Simulation summary

r²SCAN+U run on CrFFe₂Ni₃O₇ [Imma] finished: magnetization M = 0.00 Bohr magnetons per atom
r2SCAN run on Sc2MoO6 [Pbca] finished: magnetization M = 0.00 Bohr magnetons per atom
BEEF-vdW run on La₂Sn₂Te [I4/mmm] finished: magnetization M = 0.00 Bohr magnetons per atom
r2SCAN run on ZrSnS3 [Pnma] finished: magnetization M = 0.00 Bohr magnetons per atom